Simulation summary

Formula; Space group; System; Method; Remark; Result
Y7Ga3N2; P2/m; Hg substituting for Ga (12-fold site), 1 in 6; r2SCAN+SOC; -; substitutional energy 0.0 eV
NiCu4Al5(101); P4/mmm; slab thickness = 11.6 Å; mBEEF; doubtful: it includes the strain energy of another functional's geometry; E_surf 1.6 J/m2
Ca3ScTi2O9; P-3m1; -; rMS-RPBEl; -; E_form -2.8 eV per atom
PtPd6Au2; C2/m; (100) surface, 12.5 Å film; r2SCAN meta-GGA; -; electron work function 5.0 eV
Co2ZrSi2; I4/mmm; Pt_Co, site fraction 1/10; r2SCAN meta-GGA; -; average DOS within approximately ±0.4 eV of the Fermi level 0.496 states/eV per atom
Cu3VS2Te2; Cmm2; neutral Cu_S, simulation box of 32 atoms; HSE06 hybrid DFT; -; "calculated widest DOS gap near the Fermi level E_F 0.864 eV; calculated highest occupied to lowest unoccupied eigenvalue gap 0.864 eV; net spin magnetic moment per cell 1 Bohr magnetons; largest single-site spin moment (m_max) 1.192 Bohr magnetons"
Y3PdZn3Si2(10-10); P-62m; slab thickness = 17.6 Å; r2SCAN+SOC; -; E_surf 1.5 J/m2
MnFe7(100); I4/mmm; slab thickness = 3.9 Å; HISS; -; magnetization M 3.1 μB/atom
Y3Au2Zn3; Cmcm; -; r2SCAN+SOC; -; calculated bandgap 0.0 eV
Ti4SiC2Sb; P-6m2; neutral C vacancy, 32-atom cell; r2SCAN+SOC; -; average DOS within approximately ±0.4 eV of the Fermi level 0.555 states/eV per atom
NiCu3; I4/mmm; (100) surface, 3.6 Å film; HSE06 hybrid DFT; -; electron work function 4.7 eV
Fe3Co2Ni7; C2; -; HSEsol; -; magnetization M 1.5 μB/atom
MgMnCr4Se8; I-4m2; -; r2SCAN+rVV10; -; largest single-site spin moment (m_max) 4.356 Bohr magnetons
ZnFePO5; P-1; neutral V_O (site 2 of 5), simulation box of 32 atoms; r2SCAN meta-GGA; -; "calculated widest DOS gap near the Fermi level E_F 0.671 eV; calculated highest occupied to lowest unoccupied eigenvalue gap 0.671 eV"
silicon monotelluride; C2; ultrathin sheet, N = 3 layers; r2SCAN+D3(BJ); -; ionisation energy 4.3 eV
ordered Sn0.125Ge0.625Si0.25; Pmm2; Pb_Sn, site fraction 1/4; HSE06 hybrid DFT; -; substitutional energy 0.6 eV
BeZnCuGaSe4; I-4; -; r2SCAN meta-GGA; -; incompressibility 72 GPa
RbAgH2Br4(010); I222; slab thickness = 12.1 Å; HSE06 hybrid DFT; -; calculated direct gap E_g,dir 4.411 eV
V4AgS8; I-4m2; -; MACE-MPA-0 (machine-learned potential); -; incompressibility 52 GPa
Nb2W3MoC6; Pmm2; neutral C vacancy (site 3 of 6), 48-atom cell, from the pure elements; r2SCAN meta-GGA; -; formation enthalpy 2.0 eV
2H-ScCuO2; P63/mmc; Nb_Cu, site fraction 1/8; HSE06 hybrid DFT; doubtful: differences from other cells or methods may come from unequal k-meshes, smearings or other settings; largest single-site spin moment (m_max) 0.875 Bohr magnetons
Hf5SSe9; P3m1; neutral Cu interstitial, 60-atom cell; rVV10; doubtful; "net spin magnetic moment per cell 0.240 Bohr magnetons; largest single-site spin moment (m_max) 0.031 Bohr magnetons"
TiCo2Al2(110); I4mm; slab thickness = 11.9 Å; HSE06 hybrid DFT; -; calculated bandgap 0.0 eV
Ca2Pd3(110); Cmce; slab thickness = 7.0 Å; HSE06 hybrid DFT; -; calculated bandgap 0.0 eV
TiPt8; I4/mmm; Li_Pt (next to 11 Pt and 1 Ti), with 6.25% lithium; r2SCAN meta-GGA; -; "a-axis length 8.336 Å; lattice parameter c 3.885 Å; mean dopant-site bond length (CN = 12) 2.761 Å; relative change in mean atomic volume -1.025 %"
BaTiN2; P4/nmm; Nb substituting for Ti, 1 in 8; HSE06 hybrid DFT; -; "calculated widest DOS gap near the Fermi level E_F 1.317 eV; calculated highest occupied to lowest unoccupied eigenvalue gap 0.000 eV"
NaBa3RuO6; R-3c; Cs_Ba, site fraction 1/12; HSE06 hybrid DFT; "not the ground state; doubtful: the k-mesh, or the interpolation on it, may be too coarse"; calculated highest occupied to lowest unoccupied eigenvalue gap 0.094 eV
Ti2MnRh2CuGa2; P-4m2; neutral V_Ga, 32-atom host supercell, chemical potentials taken from the elemental phases; PET-OMat-S (machine-learned potential); -; formation enthalpy 3.0 eV
NbAuAl(11-20); P-6m2; slab thickness = 10.9 Å; HSE06 hybrid DFT; -; average DOS within approximately ±0.2 eV of the Fermi level 0.346 states/eV per atom
K2TlBr3(010); Immm; slab thickness = 9.8 Å; r2SCAN meta-GGA; -; calculated bandgap 4.2 eV
Ag2TlAlS4; I-4; -; HSE06 hybrid DFT; doubtful; hole effective mass (harmonic mean over directions) 0.751 m0
Sc6Te2Se(010); C2/m; slab thickness = 3.8 Å; HSE06 hybrid DFT; doubtful: it includes the strain energy of another functional's geometry; E_surf 1.2 J/m2